First-principles data

O<sub>6</sub>Si<sub>2</sub>Ti (#9)
functional: r2SCAN meta-GGA
remark: doubtful: it includes the strain energy of another functional's geometry
energy of mixing ΔE<sub>mix</sub> (reference states: SiO<sub>2</sub> and TiO<sub>2</sub>, both in space group C2/c): 18.66 meV per atom